Calculated properties

| Crystal | Space group | Functional | Mean atomic volume [Å3/atom] |
|---|---|---|---|
| monoclinic ScNbO₄ (scandium niobium oxide) | C2/m | DFT-PBEsol | 13.6 |
| rhombohedral TaHfCN | R3m | HISS | 11.3 |
| hexagonal TiWS₂Te₂ | P6̄m2 | optB88-vdW | 22.4 |
| tetragonal Nb₂Ru intermetallic | P4/mmm | N12 | 16.2 |